Computed values

formula & symmetry & system & observed & functional & energy of formation [eV per atom] \\
\hline
Ca0.625La0.375VO3 & Pnma & random-alloy phase & - & r2SCAN+U & -3.07 \\
Cu2Mg0.5Mn0.5SiSe4 & Pmn21 & random-alloy phase & - & r²SCAN & -0.58 \\
Cr0.75Ti0.25N & Fm-3m & random alloy & - & r²SCAN & -1.09 \\
Cu2HgSiSe3.583S0.417 & Pmn21 & random-alloy phase & - & r²SCAN & -0.36 \\
Mo0.738Cr0.262Si2 & P6222 & random-alloy phase & - & r²SCAN & -0.37 \\
HfRh0.233Co0.767 & Pm-3m & random-alloy phase & - & r²SCAN & -0.52 \\
Hf0.233Zr0.767S3 & P21/m & random-alloy phase & - & r2SCAN+rVV10 & -1.43 \\
ZrAu3 & Pmmn & - & - & r²SCAN & -0.55 \\
(La0.25Dy0.75)2O3 & Ia-3 & random-alloy phase & - & r²SCAN & -3.83 \\
Mg0.25Mn0.75CuSb & F-43m & random-alloy phase & - & r²SCAN & -0.18 \\
AlSbP (P fraction 0.509) & F-43m & random-alloy phase & - & r2SCAN+rVV10 & -0.43 \\
MgVAlO4 & I41/amd & random-alloy phase & - & r2SCAN+U & -3.01 \\
Cu2Hg0.5Mn0.5SiS4 & Pmn21 & random alloy & - & r²SCAN & -0.60 \\
Ba3MgNb2O9 & P-3m1 & - & - & r²SCAN & -3.21 \\
Mg(OH)Cl & P63mc & - & Mg(OH)Cl (phase not stated): formation enthalpy -191.3 kcal/mol, or -2.074 eV/atom (298 K) & r2SCAN+rVV10 & -2.06 \\
Cu2ZnSi0.5Ge0.5S4 & Pmn21 & random-alloy phase & - & r²SCAN & -0.62 \\
WMo3Se8 & P-6m2 & - & - & r2SCAN+rVV10 & -0.72 \\
Fe2AlO4 spinel & - & - & - & r²SCAN & -2.14 \\
Cr0.5Zr0.5B2 & P6/mmm & random-alloy phase & - & r²SCAN & -0.60 \\
Sn0.738Ti0.262O2 & P42/mnm & random-alloy phase & - & r²SCAN & -2.23 \\
Ba3V0.7Nb1.3O8 & R-3m & random-alloy phase & - & r²SCAN & -3.15 \\
ZnSn(As0.375P0.625)2 & I-42d & random-alloy phase & - & r2SCAN+rVV10 & -0.26 \\
Zn0.75Mg0.25Al2O4 & Fd-3m & random-alloy phase & - & r²SCAN & -2.99 \\
BaSr3Pd2 & C2/m & - & - & r2SCAN+rVV10 & -0.41 \\